Q: What does DFT-r2SCAN give for TiCu4GeS6 (Cm, #8)?
A: The cell volume per atom is 18.4 Å^3/atom.